Simulation summary

N2NbY(014) slab [Pnma, #62]
functional: r²SCAN
surface energy σ: 1.94 J/m²

Zr5Mo [C2/m], (201) surface
functional: r²SCAN
surface energy σ: 1.71 J/m²

BiIn3S6 [P21/m], (100) surface
functional: r2SCAN+rVV10
surface energy σ: 0.37 J/m²

BiGe3Te6(20-3) slab [P2_1/m, #11]
functional: r2SCAN+rVV10
surface energy σ: 0.24 J/m²

CaMnGe2O6 [C2/c], (22-1) surface
functional: r2SCAN+U
surface energy σ: 0.95 J/m²

Co7PbPd24(110) slab [Pm-3m, #221]
functional: r²SCAN
surface energy σ: 1.65 J/m²

As2S6Te(11-2) slab [C2/m, #12]
functional: r2SCAN+D4
remark: perhaps lowered by a distortion
surface energy σ: 0.20 J/m²

CuPSiZr(103) slab [P4/nmm, #129]
functional: r²SCAN
surface energy σ: 1.67 J/m²

CaAu2 [Imma], (031) surface
functional: r²SCAN
surface energy σ: 0.86 J/m²

SrGdRh4 [F-43m], (331) surface
functional: r²SCAN
surface energy σ: 1.57 J/m²

Zr4PtAl [I422], (112) surface
functional: r²SCAN
surface energy σ: 1.81 J/m²

AlFe5Si4(105) slab [P4/mmm, #123], without spin polarization
functional: r²SCAN
surface energy σ: 2.32 J/m²

AsBeGeP(100) slab [Cc, #9]
functional: r²SCAN
remark: may be polar
surface energy σ: 1.21 J/m²

B2CaIr2(101) slab [Fddd, #70]
functional: r²SCAN
surface energy σ: 1.81 J/m²

Nb3S2(001) slab [I4/mmm, #139]
functional: r²SCAN
surface energy σ: 0.08 J/m²

Hf8RuTe6 [Pmmn], (001) surface
functional: r²SCAN
surface energy σ: 0.55 J/m²

AgZnGaTe3 [Cm], (010) surface
functional: r²SCAN
surface energy σ: 0.26 J/m²

Pb2Bi2Se5 [P-3m1], (0001) surface
functional: r2SCAN+rVV10
surface energy σ: 0.15 J/m²

Nb5GaSb2 [I4/mcm], (101) surface
functional: r²SCAN
surface energy σ: 1.70 J/m²

Ca3AuN [Pnma], (001) surface
functional: r²SCAN
surface energy σ: 0.77 J/m²

As23Cd12Rh(312) slab [P1, #1]
functional: r2SCAN+rVV10
remark: may be polar
surface energy σ: 0.64 J/m²

MgHgSe2 [I-42d], (102) surface
functional: r2SCAN+rVV10
surface energy σ: 0.46 J/m²

As4SiSnZn2(101) slab [I-4, #82]
functional: r2SCAN+rVV10
surface energy σ: 0.87 J/m²

As2MnO6(21-31) slab [P-31m, #162]
functional: r2SCAN+rVV10
surface energy σ: 1.38 J/m²